crystal, space group, case, measured, functional, remark, result
Al2 O3, "Pbcn, no. 60", -, Al2 O3 (phase not stated): band gap = 9.0 eV (approximate), DD-r²SCANH, -, computed widest gap near the Fermi level 9.450 eV; computed gap between filled and empty levels 9.450 eV
N1 Zr2(101̄0) surface, "P3̄m1, no. 164", film thickness 5.6 Å, -, r2SCAN meta-GGA, -, mean distance to the nearest neighbour 2.182 Å; distance between the film's outermost nuclei 4.186 Å; shortest distance between two atoms 2.115 Å
Ir1 O7 Sc3, "C222₁, no. 20", "neutral native scandium interstitial, calculated in a cell of 44 atoms", -, TASK, not the ground state, density of states within about 0.4 eV of the Fermi level 0.137 states/eV per atom; spin polarisation near the Fermi level -90.38 %; net spin moment of the cell 5 μB; largest spin moment on one atom 1.013 μB
In3GaAs4, Amm2, "Ge substituting for In (site 2 of 4), 1 in 12", -, r²SCAN+rVV10, -, computed gap between filled and empty levels 0.000 eV